Computed values

At the r²SCAN+rVV10 shifted to the HSE06 gap level, BiI₂Br (C2/m) shows a refractive index at long wavelengths of 2.47, an electronic permittivity of 6.11, a refractive index at 589 nm of 2.70, a birefringence at long wavelengths of 0.169, a birefringence at 589 nm of 0.251 and a Abbe number of 8.0.

At the r²SCAN+rVV10 shifted to the HSE06 gap level, K₃La₂HoTe₆ (C2/m) shows a refractive index at long wavelengths of 2.46, an electronic permittivity of 6.03, a refractive index at 589 nm of 2.74, a birefringence at long wavelengths of 0.164, a birefringence at 589 nm of 0.280 and an onset of direct absorption at 1 per μm of 2.77 eV.

At the r²SCAN+rVV10 shifted to the HSE06 gap level, LiBrF₆ (C2/m) shows a refractive index at long wavelengths of 1.80, an electronic permittivity of 3.24, a refractive index at 589 nm of 1.85, a birefringence at long wavelengths of 0.056, a birefringence at 589 nm of 0.059 and a Abbe number of 21.

At the r²SCAN+rVV10 shifted to the HSE06 gap level, TlPuS₂ (P6₃/mmc) shows a refractive index at long wavelengths of 2.53, an electronic permittivity of 6.40, a refractive index at 589 nm of 2.71, a birefringence at long wavelengths of 0.148, a birefringence at 589 nm of 0.264 and an onset of direct absorption at 1 per μm of 2.66 eV.

At the r²SCAN shifted to the HSE06 gap level, BiAlO₃ (I4/mcm) shows a refractive index at long wavelengths of 2.48, an electronic permittivity of 6.17, a refractive index at 589 nm of 2.62, a birefringence at long wavelengths of 0.016, a birefringence at 589 nm of 0.018 and an onset of direct absorption at 1 per μm of 2.71 eV.

According to r²SCAN shifted to the HSE06 gap, Rb₂Sr(CO₃)₂ (R3̄m) has a refractive index at long wavelengths of 1.58, an electronic permittivity of 2.49, a refractive index at 589 nm of 1.59, a birefringence at long wavelengths of 0.129, a birefringence at 589 nm of 0.136 and a Abbe number of 66.

At the r²SCAN shifted to the HSE06 gap level, Cu₂Zn₃(AsO₄)₄ (P1) shows a refractive index at long wavelengths of 2.11, an electronic permittivity of 4.45, a refractive index at 589 nm of 2.57, a birefringence at long wavelengths of 0.555, a birefringence at 589 nm of 1.264 and an onset of direct absorption at 1 per μm of 2.13 eV.

At the r²SCAN shifted to the HSE06 gap level, Gd₃ZnAlS₇ (P6₃) shows a refractive index at long wavelengths of 2.47, an electronic permittivity of 6.11, a refractive index at 589 nm of 2.60, a birefringence at long wavelengths of 0.056, a birefringence at 589 nm of 0.067 and a Abbe number of 16.

According to r²SCAN shifted to the HSE06 gap + SOC, BaPb₂(CO₃)₂F₂ (R3̄m) has a refractive index at long wavelengths of 1.93, an electronic permittivity of 3.73, a refractive index at 589 nm of 1.98, a birefringence at long wavelengths of 0.194, a birefringence at 589 nm of 0.218 and a Abbe number of 28.

According to r²SCAN+rVV10 shifted to the HSE06 gap, C4H6O6 (P-1) has a refractive index at long wavelengths of 1.61, an electronic permittivity of 2.60, a refractive index at 589 nm of 1.63, a birefringence at long wavelengths of 0.121, a birefringence at 589 nm of 0.125 and a Abbe number of 64.

At the r²SCAN+rVV10 shifted to the HSE06 gap level, C₂₀H₁₀O₁₈Sm₂ (P1̄) shows a refractive index at long wavelengths of 1.79, an electronic permittivity of 3.22, a refractive index at 589 nm of 1.84, a birefringence at long wavelengths of 0.266, a birefringence at 589 nm of 0.307 and a Abbe number of 21.

According to r²SCAN+rVV10 shifted to the HSE06 gap, C₂₄H₂₂CuN₄O₁₀S₂ (P1̄) has a refractive index at long wavelengths of 1.78, an electronic permittivity of 3.16, a refractive index at 589 nm of 1.82, a birefringence at long wavelengths of 0.411, a birefringence at 589 nm of 0.470 and a Abbe number of 23.

According to r²SCAN shifted to the HSE06 gap, Mg₂Nb₂O₇ (C2/m) has a refractive index at long wavelengths of 1.90, an electronic permittivity of 3.59, a refractive index at 589 nm of 1.93, a birefringence at long wavelengths of 0.076, a birefringence at 589 nm of 0.082 and a Abbe number of 35.

According to r²SCAN+rVV10 shifted to the HSE06 gap, Al₂BiSb (I4̄2d) has a refractive index at long wavelengths of 3.43, an electronic permittivity of 11.8, a refractive index at 589 nm of 4.44, a birefringence at long wavelengths of 0.003, a birefringence at 589 nm of 0.013 and an onset of direct absorption at 1 per μm of 1.35 eV.

At the r²SCAN+U shifted to the HSE06 gap level, Sr₂NiRhO₆ (I4/m) shows a refractive index at long wavelengths of 3.12, an electronic permittivity of 9.77, a refractive index at 589 nm of 3.35, a birefringence at long wavelengths of 0.023, a birefringence at 589 nm of 0.421 and an onset of direct absorption at 1 per μm of 1.35 eV.

According to r²SCAN shifted to the HSE06 gap, Fr₂RbYF₆ (Fm3̄m) has a refractive index at long wavelengths of 1.50, an electronic permittivity of 2.26, a refractive index at 589 nm of 1.51, a Abbe number of 85, an onset of direct absorption at 1 per μm of 8.16 eV and a calculated onset above band gap of 0.09 eV.

According to r²SCAN+U shifted to the HSE06 gap, usovite-type Ba₂CaMnV₂F₁₄ has a refractive index at long wavelengths of 1.54, an electronic permittivity of 2.36, a refractive index at 589 nm of 1.55, a birefringence at long wavelengths of 0.016, a birefringence at 589 nm of 0.017 and a Abbe number of 69.

At the r²SCAN shifted to the HSE06 gap level, Sr₂GdRuO₆ (I4/m) shows a refractive index at long wavelengths of 2.24, an electronic permittivity of 5.03, a refractive index at 589 nm of 2.39, a birefringence at long wavelengths of 0.000, a birefringence at 589 nm of 0.004 and an onset of direct absorption at 1 per μm of 3.04 eV.

At the r²SCAN+rVV10 shifted to the HSE06 gap level, RbNdGeS₄ (P2₁/m) shows a refractive index at long wavelengths of 2.20, an electronic permittivity of 4.85, a refractive index at 589 nm of 2.29, a birefringence at long wavelengths of 0.089, a birefringence at 589 nm of 0.110 and a Abbe number of 18.

According to r²SCAN+rVV10 shifted to the HSE06 gap, C₇H₄CoO₂S (C2/c) has a refractive index at long wavelengths of 1.90, an electronic permittivity of 3.62, a refractive index at 589 nm of 1.98, a birefringence at long wavelengths of 0.188, a birefringence at 589 nm of 0.166 and a Abbe number of 14.

At the r²SCAN shifted to the HSE06 gap level, K₂TeF₆ (P31c) shows a refractive index at long wavelengths of 1.55, an electronic permittivity of 2.40, a refractive index at 589 nm of 1.57, a birefringence at long wavelengths of 0.072, a birefringence at 589 nm of 0.078 and a Abbe number of 44.

At the r²SCAN shifted to the HSE06 gap level, KTlMg2F6 (P4/mmm) shows a refractive index at long wavelengths of 1.61, an electronic permittivity of 2.59, a refractive index at 589 nm of 1.63, a birefringence at long wavelengths of 0.011, a birefringence at 589 nm of 0.013 and a Abbe number of 45.

At the r²SCAN shifted to the HSE06 gap level, RbNdBeF6 (P21/m) shows a refractive index at long wavelengths of 1.46, an electronic permittivity of 2.13, a refractive index at 589 nm of 1.47, a birefringence at long wavelengths of 0.012, a birefringence at 589 nm of 0.012 and a Abbe number of 110.

At the r²SCAN shifted to the HSE06 gap level, Sc₂(TeO₃)₃ (P2₁/c) shows a refractive index at long wavelengths of 2.00, an electronic permittivity of 3.99, a refractive index at 589 nm of 2.05, a birefringence at long wavelengths of 0.061, a birefringence at 589 nm of 0.067 and a Abbe number of 28.